Simulation summary

hafnium in place of silicon close to where SiO2 meets the polar surfaces of the 4H polytype of SiC, 2.5 Å into the amorphous SiO2 from interface 2, the C face, (000-1), of 4H-SiC against SiO2, at a site bonded to 1 C + 3 O / hybrid DFT (HSE06) (remark: one site in one model; one charge is only metastable; includes a wider rearrangement of the stack; its rebonding leaves an atom further out short of a bond; this method missed its lab check) / transition level above valence band of 4H-SiC (+2/+1) -0.04 eV / transition level below conduction band of 4H-SiC (+2/+1) 3.17 eV / transition level above valence band of amorphous SiO2 (+2/+1) 2.22 eV / transition level below conduction band of amorphous SiO2 (+2/+1) 5.25 eV